Computed values

Fe3Sn2Ge (space group P6/mmm) (spins parallel) was studied in mTASK (remark: doubtful), where its spin polarisation near the Fermi level equals -1.55 %. Within rev-vdW-DF2, NiNO2F6 (space group Cmmm) (at the lattice parameters of PtNO2F6) is found to have a spin polarisation near the Fermi level of -83.26 % and a largest spin moment on one atom of 0.350 μB. CrAsSiO (space group Pmmn) (spins parallel) was studied in DFT-r2SCAN, where its spin polarisation near the Fermi level equals 24.31 % and its largest spin moment on one atom equals 3.366 μB. Within r2SCAN-L, Pt3WTi2 (space group P3m1) is found to have a spin polarisation near the Fermi level of 2.76 % and a largest spin moment on one atom of 0.488 μB. Within DFT-PBEsol, Ni5Pr (space group P6/mmm) (+2.4% (0001) biaxial strain, out-of-plane dimension fixed) (remark: doubtful) is found to have a spin polarisation near the Fermi level of 82.60 %, a largest spin moment on one atom of 1.757 μB and an energy relative to the unstrained cell of -30.27 meV/atom. Cr4Ta3 (space group I4/mmm) (at the lattice parameters of Ta3Nb4) was studied in MVS, where its spin polarisation near the Fermi level equals -7.50 % and its largest spin moment on one atom equals 3.280 μB. Within DFT-HSE06, NiCo3Ru3 (space group I4mm) (biaxial ε∥ = -4.5%, (001) plane) (remark: doubtful: the cells may be in different spin or electronic states, so their differences needn't come from the stated change) is found to have a spin polarisation near the Fermi level of 10.11 %. Within DFT-PBEsol, Mn3TaZr2 (space group P4/mmm) (ε = +1.6% along [001], all other strain components zero) (remark: doubtful) is found to have a spin polarisation near the Fermi level of -33.16 %. CrCu2Cl6 (space group R3) was studied in r2SCAN+D3(BJ) (remark: doubtful), where its spin polarisation near the Fermi level equals -73.98 %. V2Sn3S6Se4 (space group P3m1) (+3% uniaxial strain along [11-20]) was studied in rev-vdW-DF2, where its spin polarisation near the Fermi level equals 68.12 %, its largest spin moment on one atom equals 1.243 μB, its energy relative to the unstrained cell equals 5.105 meV/atom and its uniaxial stress, positive in tension equals 2.354 GPa. Pt2Pu (space group Fd-3m) was studied in DFT-PBEsol, where its spin polarisation near the Fermi level equals 85.52 % and its largest spin moment on one atom equals 4.960 μB. Within BEEF-vdW, Sn2Fe5Si (space group Cmmm) (remark: not the ground state) is found to have a spin polarisation near the Fermi level of 14.87 % and a largest spin moment on one atom of 2.607 μB. IrCr5 (space group P4/mmm) (pressurized to 2 GPa) was studied in DFT-PBEsol, where its spin polarisation near the Fermi level equals 5.75 %. Within DFT-PBEsol, ErAgTe2 (space group P-421m) (at 1 GPa) is found to have a spin polarisation near the Fermi level of -79.33 % and a largest spin moment on one atom of 2.585 μB. Ti3Pd2PtIn3 (space group P-62m) (+2.4% uniaxial strain along [0001]) was studied in DFT-r2SCAN (remark: doubtful), where its spin polarisation near the Fermi level equals 24.12 % and its energy relative to the unstrained cell equals 3.529 meV/atom. Within DFT (LDA), Cu3CeB (space group Pm-3m) (at the lattice parameters of CeRh3B) is found to have a spin polarisation near the Fermi level of 77.83 %. Within DFT-r2SCAN, NiCr4InSe8 (space group F-43m) (+0.75% [001] uniaxial strain) is found to have a spin polarisation near the Fermi level of -62.76 %, a largest spin moment on one atom of 3.071 μB and a uniaxial stress, positive in tension of -0.054 GPa. AuCu3InDy (space group R3m) was studied in DFT-PBEsol, where its spin polarisation near the Fermi level equals -84.37 % and its largest spin moment on one atom equals 4.644 μB. Within DFT-r2SCAN, VCs2Cl5Br (space group I4mm) is found to have a spin polarisation near the Fermi level of 100 % and a largest spin moment on one atom of 1.106 μB. Ga2Co2Se5 (space group P-3m1) (pressurized to 3 GPa) was studied in DFT-HSE06, where its spin polarisation near the Fermi level equals 100 % and its largest spin moment on one atom equals 1.375 μB. In5Al3Pd2Ce (space group Cm) (biaxial ε∥ = +1.5%, (100) plane) was studied in DFT-PBEsol, where its spin polarisation near the Fermi level equals 54.84 %, its largest spin moment on one atom equals 0.879 μB, its energy relative to the unstrained cell equals 3.904 meV/atom and its mean in-plane stress, positive in tension equals 1.921 GPa. Within DFT-PBEsol, Co5NbTi4 (space group P4/mmm) (pressurized to 4 GPa) is found to have a spin polarisation near the Fermi level of 11.33 %. Within r2SCAN-L, Co3AsO8 (space group R-3m) (pressurized to 20 GPa) is found to have a spin polarisation near the Fermi level of -77.87 % and a largest spin moment on one atom of 0.493 μB. AgNi3 (space group Pm-3m) was studied in DFT (LDA), where its spin polarisation near the Fermi level equals -63.58 % and its largest spin moment on one atom equals 0.490 μB.